aqueous conversion of [Ge(C3H4O3)(OH)2(H2O)] (trigonal bipyramidal, singlet, ligand bound by 1 alcohol O and 1 carboxyl O) to [Ge(C3H5O3)(OH)3] (tetrahedral, singlet, ligand bound by 1 alcohol O, protonated at carboxyl O), balanced by liquid water; ligand, in any protonation state: L-lactate
functional: ωB97M-V/SMD//B3LYP-D4 with no outer waters
remark: not checked against measurements
standard Gibbs energy change at 25 °C: 6.8 kJ/mol

gas-phase reaction Co(acac)3 + NH3 → Co(NH2)(acac)2 + Hacac, acac: acetylacetonato
functional: transition-state theory on ωB97M-V//PBE0-D3(BJ)
remark: not checked against measurements; the saddle lies below the separated products; a ground state's spin is unsure; the products need a change of spin; a lower saddle may have been missed; the barrier from the reactants' complex may be much higher
log10 of the rate per molecule in s⁻¹ under 100 Pa of the co-reactant (200 °C): -9.7
log10 of the rate per molecule in s⁻¹ under 100 Pa of the co-reactant (300 °C): -7.4
log10 of the rate per molecule in s⁻¹ under 100 Pa of the co-reactant (400 °C): -5.8

amorphous phase of In-Ga-Zn-O with 1:3:6 cation stoichiometry, O atom (bonded to 2 In and 2 Zn at 1.96 to 2.27 Å), defect-free, quenched sample 3
functional: LAK on r2SCAN geometries
remark: such values missed their lab check; a learned potential made the glass; the sign means little, as η is near 1
quadrupole coupling C_Q of ¹⁷O: 2.06 MHz

α-cristobalite SiO₂(101) slab terminated by 4.9 single Si–OH groups per nm² of surface, etch step (*O)3Si(CH3) + HF(g) → (*O)2SiF(CH3) + *OH (HF breaking the Si-O back bond), 1.63 nm² cell
functional: HSE06-D3(BJ)//r2SCAN+rVV10 with a ωB97M-V cluster correction
remark: r2SCAN+rVV10 missed its lab check on barriers
activation barrier (from the adsorbed state): 1.62 eV
transition-state energy (relative to the separated reactants): 1.03 eV
reverse barrier: 0.46 eV

bare (10-10) surface of GaN, etch step COF2(g) → COF (on 1 Ga and 1 N) + F (on 1 Ga) (COF2 breaking its C-F bond), 0.99 nm² cell
functional: r2SCAN+rVV10
remark: the path starts from an adduct
zero-point correction to the adsorption energy before reaction: 0.04 eV

pair of neutral N and Pd atoms in vacuum, lowest electronic state found
functional: scalar-relativistic r2SCAN
highest occupied orbital energy (1 Å apart): -4.36 eV
highest occupied orbital energy (1.1 Å apart): -4.59 eV
highest occupied orbital energy (1.2 Å apart): -4.81 eV
highest occupied orbital energy (1.3 Å apart): -5.06 eV
highest occupied orbital energy (1.4 Å apart): -5.30 eV
highest occupied orbital energy (1.5 Å apart): -5.49 eV

clean Si-Co-Si trilayer-terminated CoSi₂(111), Cl atom (in CH3AlCl; bonded to Al, and to Si of the surface) of reacted AlMe2Cl (split into CH3AlCl (on Co and Si) and CH3 (on Si)), coverage 0.91 per nm²
functional: r2SCAN+rVV10
remark: other products may be lower
bond length Cl-Al: 2.30 Å
bond length Cl-Si (to the surface): 2.38 Å
height above the adsorbate-free surface's top heavy atom: 2.3 Å

amorphous indium-zinc oxide (1:2 In:Zn), metal with a share of the trapped electrons at an O vacancy (charge 0)
functional: r2SCAN ΔSCF
remark: not checked against measurements; a learned potential made the glass; some sites may ionize in a larger cell; some sites aren't minima in HSE06; some sites include a lasting rearrangement of the glass
core-level In 3d binding-energy shift (relative to its element's mean in the defect-free film, mean over 10 sites where that is In): -0.24 eV
core-level In 3d binding-energy shift (relative to its element's mean in the defect-free film, lowest of 10 sites where that is In): -0.64 eV
core-level In 3d binding-energy shift (relative to its element's mean in the defect-free film, highest of 10 sites where that is In): 0.26 eV
scatter (1σ) of the core-level In 3d binding-energy shift (over 10 sites where that is In): 0.34 eV
core-level In 3d binding-energy shift (relative to its element's mean in the defect-free film, mean over the 4 sites where it's bonded to 3 O): -0.06 eV
core-level In 3d binding-energy shift (relative to its element's mean in the defect-free film, mean over the 3 sites where it's bonded to 4 O): -0.22 eV

bare Ru(0001), reaction C2H5O* + H2 → EtOH + H* at a full inhibitor layer of ethanol (bound by EtOH → C2H5O* + ½ H2; 5.7 per nm²), 1.57 nm² cell, gas at 10 Pa
functional: transition-state theory on optB88-vdW//r2SCAN+rVV10
remark: r2SCAN+rVV10 missed its lab check on layers' densities and losses; a barrierless path may exist; a higher saddle may lie on the way; includes a rearrangement of the surface; the adsorbed molecule has a nearly broken bond; the loss may only thin the layer
log10 of the net rate per site in s⁻¹, ignoring competing reactions (150 °C): -0.6
log10 of the net rate per site in s⁻¹, ignoring competing reactions (250 °C): 0.4
log10 of the net rate per site in s⁻¹, ignoring competing reactions (350 °C): 0.8
log10 of the net rate per site in s⁻¹, ignoring competing reactions (450 °C): 1.0

free-standing (110) slab of polar orthorhombic (Pca21) ZrO₂ with 8 cation layers, polar axis c, at -1.5% biaxial strain, bare
functional: one-shot HSE06 on r2SCAN+rVV10 orbitals and geometries
remark: not checked against measurements; the k-mesh can miss a band edge
electron affinity (from the bulk band edge, mean of both faces): 1.19 eV

pair of neutral P and Xe atoms in vacuum, lowest electronic state found, head-on collision, by centre-of-mass energy
functional: scalar-relativistic MP2
remark: not checked against measurements
distance of closest approach (at 1 eV): 2.713 Å
distance of closest approach (at 3 eV): 2.131 Å
distance of closest approach (at 10 eV): 1.751 Å
distance of closest approach (at 30 eV): 1.458 Å
distance of closest approach (at 100 eV): 1.129 Å
distance of closest approach (at 300 eV): 0.832 Å

pair of neutral Tc and I atoms in vacuum, lowest electronic state found, relative to the separate atoms
functional: scalar-relativistic r2SCAN
remark: not checked against measurements
interaction energy (0.35 Å apart): 8708.5 eV
interaction energy (0.4 Å apart): 5998.8 eV
interaction energy (0.45 Å apart): 4326.4 eV
interaction energy (0.5 Å apart): 3220.2 eV
interaction energy (0.6 Å apart): 1845.4 eV
interaction energy (0.7 Å apart): 1066.3 eV

porous organosilicate glass (SiCOH) with two methyl groups to three Si (modelled as Si27C18O45H54), one H2O molecule, at one cell's lowest site, centred 2.34 Å from the nearest atom of the undisturbed glass, closest contact H to O 1.99 Å
functional: r2SCAN on r2SCAN+rVV10 geometries
remark: not checked against measurements; the glass is a bond-switching model
solution energy (from the free gas, negative if bound): -0.38 eV

Mo(110) with its terrace covered by 0.9 F per nm², etch step *MoOF3 + *F → MoOF4(g) (the Mo is an adatom, and takes F from the terrace), 1.12 nm² cell
functional: RPBE//r2SCAN+rVV10
remark: not checked against measurements
reaction energy (to the adsorbed product in its lowest form found): 0.48 eV

aqueous oxidation of the Si-Si bond of Si(GeH3)(SiH3)(OH)-SiH3 (a cluster model of SiGe) by HO2⁻, 3 further explicit waters, etchant at 1 mol/L, multistep oxidation
functional: LC-ωPBE-D3(BJ)/SMD//B3LYP-D4
remark: this method missed its lab check
Gibbs energy barrier at 25 °C (largest rise from the reactants or any minimum reached first): 54.2 kJ/mol
log10 of the Eyring rate per bond in s⁻¹ (25 °C, 1 mol/L of etchant): 3.3

pair of neutral P and Ni atoms in vacuum, lowest electronic state found, relative to the separate atoms
functional: scalar-relativistic ωB97M-V
remark: not checked against measurements
interaction energy (0.5 Å apart): 812.8 eV
interaction energy (0.6 Å apart): 469.8 eV
interaction energy (0.7 Å apart): 270.8 eV
interaction energy (0.8 Å apart): 152.6 eV
interaction energy (0.9 Å apart): 88.21 eV
interaction energy (1 Å apart): 52.42 eV

MeNH2 adsorbed on amorphous HfO2 with 6.7 OH per nm², coverage 0.84 per nm², intact
functional: HSE06-D3//r2SCAN+rVV10
remark: not checked against measurements; one small patch, and a learned potential made the glass
adsorption energy (negative if bound): -1.25 eV

the gas-phase dissociative electron attachment e⁻ + SeO(OH) → Se(OH)⁻ + O
functional: B2GP-PLYP-D3(BJ)//ωB97X-D3(BJ)
remark: not checked against measurements
thermochemical threshold energy at 0 K: 2.37 eV

wurtzite-phase AlN in which 12.5% of the cations are replaced by magnesium and 12.5% by zirconium, with the substituents filling entire cation columns along the polar axis, stress-free, Al36Mg6Zr6N48 cell
functional: LDA
remark: the same calculation in r2SCAN+rVV10 missed its lab check
optical permittivity perpendicular to c: 5.04
optical permittivity along c: 5.27

wurtzite AlN in P6₃mc, No. 186, Al_N center, charge +2, atom: N with 5 Al at 1.92 to 2.08 Å, 2.1 Å from the defect
functional: r2SCAN ΔSCF
remark: such values missed their lab check
core-level N 1s binding-energy shift (relative to the perfect crystal): 1.86 eV
initial-state part of the N 1s shift (relative to the perfect crystal): 2.22 eV
final-state (screening) part of the N 1s shift (relative to the perfect crystal): -0.36 eV

wurtzite Al₀.₆₇Sc₀.₃₃N(0001) film sandwiched between two Al(111) electrodes under short-circuit boundary conditions, 8 cation planes thick, ordered alloy with zigzag chains of the rarer cation, fcc Al strained to fit the film, abrupt single-domain model, with 1/3 O added for each outermost cation at its top interface, polarized toward the top interface
functional: LDA on r2SCAN+rVV10 geometries
remark: not checked against measurements; an electrode reconstructed; an electrode reconstructed in the reference capacitor
shift of the top interface's electron barrier from the stoichiometric interface's: -0.31 eV

gas-phase DI channel e⁻ + C₂HCl₃ → 2e⁻ + CCl₂CCl⁺ + H, parent molecule: trichloroethylene
functional: r2SCAN-D4//ωB97X-D3(BJ)
thermochemical threshold energy at 0 K: 13.23 eV

gas-phase dissociation SiEt(OMe)3 → Si(OMe)3 + C2H5
functional: ωB97M-V//ωB97X-D3(BJ)
remark: not checked against measurements
bond dissociation energy at 0 K: 4.04 eV

InGaZnO₄ in the amorphous phase, O atom (bonded to 3 In and 2 Ga; 3.95 Å from the defect) at interstitial H (charge -1; as a hydroxyl; nearest metals Zn at 2.4 Å, Zn at 2.5 Å, In at 2.6 Å, Zn at 3.0 Å and Ga at 3.4 Å)
functional: r²SCAN
remark: such values missed their lab check; a learned potential made the glass; metals trap two of the electrons, and in HSE06 such forms are almost never as stable as charge +1; the sign means little, as η is near 1
quadrupole coupling C_Q of ¹⁷O: 2.75 MHz
field-gradient asymmetry η: 0.93